{"compound": "wurtzite ZnO", "space_group": "P6₃mc, No. 186", "system": "(Ag_Zn–Mg_Zn) defect complex, charge +1, spin 1, about C1 symmetry, nucleus: Zn with 4 O at 1.95 to 2.02 Å, 3.41 Å from the atom with the most spin", "method": "DD-PBE0 on HSE06 geometries", "remark": "the isotropic part lacks core polarization", "isotropic ⁶⁷Zn hyperfine coupling a [MHz]": -5.74, "axial ⁶⁷Zn hyperfine coupling b (A∥ = a + 2b) [MHz]": -0.64}